DFT results

With PBE0-D3(BJ), we obtain for the gas-phase reaction NbO(OH)3 → NbO(OH)2 + OH (remark: not checked against measurements) a bond dissociation enthalpy, ΔH_298 of 489.1 kJ/mol and a reaction entropy change at 298 K, 1 bar of 171 J/(mol K).